| Formula | Space group | System | Functional | Remark | Result |
|---|---|---|---|---|---|
| hexagonal close-packed rhenium | - | biaxial ε_∥ = -3%, (10-10) plane | PBE | doubtful | mean carrier speed at the Fermi energy 4.691 10⁵ m/s |
| hexagonal MoAl2 | P6/mmm, no. 191 | - | r2SCAN | doubtful | mean carrier speed at the Fermi energy 4.121 10⁵ m/s |
| L1₁-ordered PtCu | - | - | PBE | - | mean carrier speed at the Fermi energy 7.284 10⁵ m/s |
| trigonal AgPt | P-3m1, no. 164 | fixed AgAl cell | PBEsol | doubtful | mean carrier speed at the Fermi energy 3.733 10⁵ m/s |
| cubic Li3Cu | Pm-3m, no. 221 | - | r2SCAN | doubtful | mean carrier speed at the Fermi energy 7.001 10⁵ m/s |
| B2 CoAl | Pm-3m | +1% uniaxial strain along [001] | LDA | doubtful | mean carrier speed at the Fermi energy 2.950 10⁵ m/s |
| hcp magnesium | - | - | PW91 | doubtful | mean carrier speed at the Fermi energy 9.498 10⁵ m/s |
| cubic LiAg | Pm-3m, no. 221 | fixed MgAg cell | WC | doubtful | mean carrier speed at the Fermi energy 9.057 10⁵ m/s |
| Ni3Si | Pm-3m | +1.6% uniaxial strain along [111] | r2SCAN | - | mean carrier speed at the Fermi energy 1.709 10⁵ m/s; Drude plasma energy ħω_p averaged over directions 1.950 eV; in-plane Drude plasma frequency 1.957 eV; unscreened plasma frequency along c 1.936 eV; ρ × λ (directional average) 23.00 10⁻¹⁶ Ω m²; resistivity–mean free path product in the basal plane 22.63 10⁻¹⁶ Ω m² |
| trigonal TaNbMo | P3m1, no. 156 | - | PBEsol | doubtful | mean carrier speed at the Fermi energy 4.939 10⁵ m/s |
| hexagonal NiSe | P63/mmc | - | PBEsol | doubtful | mean carrier speed at the Fermi energy 4.407 10⁵ m/s |
| rhombohedral InAlNSb | R3m, no. 160 | - | vdW-DF2 | doubtful | mean carrier speed at the Fermi energy 3.833 10⁵ m/s |
| TaMo3 | P4/mmm | on the lattice of WMo3 | PBE | - | mean carrier speed at the Fermi energy 6.719 10⁵ m/s |
| Ta2WIr | P4/mmm | - | PBEsol | doubtful | mean carrier speed at the Fermi energy 4.457 10⁵ m/s |
| Ag (silver) | - | - | LDA | - | mean carrier speed at the Fermi energy 14.31 10⁵ m/s |
| cubic GaIn2 | Fm-3m, no. 225 | - | WC | doubtful | mean carrier speed at the Fermi energy 11.20 10⁵ m/s |
| trigonal AuCu2In | P3m1, no. 156 | fixed AuAg2In cell | PW91 | doubtful | mean carrier speed at the Fermi energy 9.408 10⁵ m/s |
| rhombohedral CuAl | R-3m, no. 166 | - | LDA | doubtful | mean carrier speed at the Fermi energy 7.809 10⁵ m/s |
| RhIn3 | Pm-3m | - | PBEsol | - | mean carrier speed at the Fermi energy 4.909 10⁵ m/s |
| L12 TiPd3 | - | under uniaxial strain of +1.6% in the [001] direction | vdW-DF-cx | - | mean carrier speed at the Fermi energy 2.513 10⁵ m/s; strain energy 2.123 meV/atom; uniaxial stress (tension positive) 2.995 GPa |
| tetragonal ordered W0.5Mo0.5 | P4/nmm, no. 129 | - | PBEsol | doubtful | mean carrier speed at the Fermi energy 5.065 10⁵ m/s |
| NiAs-type nickel(II) sulfide | - | ε = -2.4% along [1-100], all other strain components zero | LDA | doubtful | mean carrier speed at the Fermi energy 3.558 10⁵ m/s |
| YC2 | P6/mmm | on the lattice of YB2 | PBE | doubtful | mean carrier speed at the Fermi energy 6.575 10⁵ m/s |
| AuCu3-type YIn3 | Pm-3m, no. 221 | at a pressure of 6 GPa | PBE | doubtful | mean carrier speed at the Fermi energy 6.976 10⁵ m/s |